{"formula": "HfRhPtIn", "sg": "I-4m2", "case": "(100) surface, 6.3 Å film", "xc": "DFT (PBEsol)", "surface formation energy [J/m^2]": 1.88}
{"formula": "CaLa2Te3", "sg": "P-3m1", "case": "(10-10) surface, 3.9 Å film", "xc": "hybrid DFT (HSE06)", "remark": "doubtful: it includes the strain energy of another functional's geometry", "surface formation energy [J/m^2]": 0.85}
{"formula": "MnFeGa", "sg": "I4mm", "case": "(110) surface, 9.2 Å film", "xc": "PET-OMat-S (machine-learned potential)", "surface formation energy [J/m^2]": 1.80}
{"formula": "(10-10)-oriented Cu4Si2Ti3 surface", "sg": "P-62m", "case": "10.5 Å thick film", "xc": "AM05", "remark": "doubtful: it includes the strain energy of another functional's geometry", "surface formation energy [J/m^2]": 2.62}
{"formula": "(11-20)-oriented La2RuSi surface", "sg": "R3m", "case": "8.4 Å thick film", "xc": "r2SCAN+SOC", "remark": "doubtful: it includes the strain energy of another functional's geometry", "surface formation energy [J/m^2]": 0.96}
{"formula": "(110)-oriented CrHf2In surface", "sg": "P4/mmm", "case": "6.9 Å thick film", "xc": "DFT (PBEsol)", "surface formation energy [J/m^2]": 1.94}
{"formula": "Ag2ZnSiS4", "sg": "Pmn21", "case": "(110) surface, 10.0 Å film", "xc": "mBEEF", "remark": "doubtful: it includes the strain energy of another functional's geometry", "surface formation energy [J/m^2]": 0.17}
{"formula": "(10-10)-oriented BiCs2F6 surface", "sg": "P-3m1", "case": "11.2 Å thick film", "xc": "PET-MAD-S 1.6 (machine-learned potential)", "surface formation energy [J/m^2]": 0.20}
{"formula": "(100)-oriented orthorhombic antiperovskite Ba3GeO surface", "case": "7.5 Å thick film", "xc": "r2SCAN+rVV10", "surface formation energy [J/m^2]": 0.52}
{"formula": "(10-10)-oriented At3CsK2 surface", "sg": "P-3m1", "case": "13.5 Å thick film", "xc": "PET-MAD-S 1.6+D3(BJ) (machine-learned potential)", "surface formation energy [J/m^2]": 0.28}
{"formula": "Ta2Nb2Ru", "sg": "I4/mmm", "case": "(101) surface, 9.4 Å film", "xc": "r2SCAN+SOC", "remark": "doubtful: it includes the strain energy of another functional's geometry", "surface formation energy [J/m^2]": 2.93}
{"formula": "(010)-oriented CdRb2S4Zn2 surface", "sg": "C2/m", "case": "5.8 Å thick film", "xc": "DFT (r2SCAN)", "surface formation energy [J/m^2]": 0.59}
{"formula": "Sr2Au3Al6", "sg": "P-62m", "case": "(10-10) surface, 20.6 Å film", "xc": "DFT (PBEsol)", "surface formation energy [J/m^2]": 1.06}
{"formula": "(0001)-oriented Rh3Ru4 surface", "sg": "P63/m", "case": "6.4 Å thick film", "xc": "PET-OMat-S (machine-learned potential)", "surface formation energy [J/m^2]": 2.41}
{"formula": "(100)-oriented Ga2MgN4Si surface", "sg": "I-42m", "case": "11.4 Å thick film", "xc": "DFT (PBEsol)", "surface formation energy [J/m^2]": 3.30}
{"formula": "(100)-oriented Ba2CdSb2 surface", "sg": "Cmc21", "case": "9.7 Å thick film", "xc": "DFT (r2SCAN)", "surface formation energy [J/m^2]": 0.67}
{"formula": "(110)-oriented Mo2NbW3 surface", "sg": "Imma", "case": "8.1 Å thick film", "xc": "r2SCAN+SOC", "remark": "doubtful: it includes the strain energy of another functional's geometry", "surface formation energy [J/m^2]": 3.62}
{"formula": "Y3PtAl3Ge2", "sg": "P-62m", "case": "(10-10) surface, 6.0 Å film", "xc": "DFT (r2SCAN)", "surface formation energy [J/m^2]": 1.17}
{"formula": "(100)-oriented La2SbTe3 surface", "sg": "P4/nmm", "case": "4.4 Å thick film", "xc": "DFT-LDA", "remark": "doubtful: it includes the strain energy of another functional's geometry", "surface formation energy [J/m^2]": 0.67}
{"formula": "BaFe2Si2", "sg": "I4/mmm", "case": "(101) surface, 15.2 Å film", "xc": "PET-OMat-S (machine-learned potential)", "surface formation energy [J/m^2]": 1.13}
{"formula": "(100)-oriented O2SrZn surface", "sg": "Pnma", "case": "11.6 Å thick film", "xc": "DFT (PBEsol)", "remark": "doubtful: the cells may differ in a second way, such as a distortion that only some of them made, so their differences needn't come from the stated change", "surface formation energy [J/m^2]": 1.16}
{"formula": "(110)-oriented CsInP2Zn surface", "sg": "C2/m", "case": "11.9 Å thick film", "xc": "HISS+SOC", "remark": "doubtful: it includes the strain energy of another functional's geometry", "surface formation energy [J/m^2]": 0.52}
{"formula": "CaMn2Bi2", "sg": "P21/m", "case": "(010) surface, 4.0 Å film", "xc": "hybrid DFT (HSE06)", "remark": "not the ground state; doubtful: it includes the strain energy of another functional's geometry", "surface formation energy [J/m^2]": 0.45}
{"formula": "(110)-oriented CaCuGaLa surface", "sg": "F-43m", "case": "5.1 Å thick film", "xc": "r2SCAN+SOC", "surface formation energy [J/m^2]": 0.79}
{"formula": "(110)-oriented CuPd2Ta surface", "sg": "P4/mmm", "case": "6.0 Å thick film", "xc": "rev-vdW-DF2", "remark": "doubtful: it includes the strain energy of another functional's geometry", "surface formation energy [J/m^2]": 2.13}
{"formula": "(110)-oriented AsNZr2 surface", "sg": "P4/mmm", "case": "5.0 Å thick film", "xc": "DFT (PBEsol)", "surface formation energy [J/m^2]": 0.14}
{"formula": "(10-10)-oriented Al3In2PdY3 surface", "sg": "P-62m", "case": "6.2 Å thick film", "xc": "r2SCAN+SOC", "remark": "doubtful: it includes the strain energy of another functional's geometry", "surface formation energy [J/m^2]": 1.27}
{"formula": "(100)-oriented AlInMg surface", "sg": "P4/nmm", "case": "10.8 Å thick film", "xc": "DFT-LDA", "remark": "doubtful: it includes the strain energy of another functional's geometry", "surface formation energy [J/m^2]": 0.71}
{"formula": "(100)-oriented Bi2CuY surface", "sg": "P4/nmm", "case": "9.0 Å thick film", "xc": "DFT (r2SCAN)", "surface formation energy [J/m^2]": 0.66}
{"formula": "Mg2GeO4", "sg": "Pbam", "case": "(110) surface, 8.9 Å film", "xc": "DFT (PBEsol)", "surface formation energy [J/m^2]": 1.76}
{"formula": "(100)-oriented Al2As4In3Sb surface", "sg": "Imm2", "case": "8.5 Å thick film", "xc": "DFT (r2SCAN)", "surface formation energy [J/m^2]": 0.60}
{"formula": "NiCu2Al", "sg": "R3m", "case": "(11-20) surface, 3.9 Å film", "xc": "PET-OMat-S (machine-learned potential)", "surface formation energy [J/m^2]": 1.62}